DFT results

Task: estimate the r2SCAN ΔSCF on r2SCAN+rVV10 geometries result for a surface Mo atom (bonded to H and 10 Mo, and to B of the adsorbate; 0.1 Å above the adsorbate-free surface's top heavy atom; one of 3 alike) beside the adsorbed product of the step BH3 → BH2* + H* on bare Mo(110) (coverage 0.89 per nm²) (remark: its lab check passed, but had no case like this; the product may have lower forms).
Answer: Mo 3d5/2 binding energy (referenced to the Fermi level, calibrated to one measured line) 227.84 eV, XPS chemical shift of Mo 3d5/2 from the substrate component -0.06 eV, ΔBE_initial(Mo 3d5/2) vs. substrate peak 0.00 eV and screening component of the substrate-referenced molybdenum 3d5/2 binding-energy shift -0.06 eV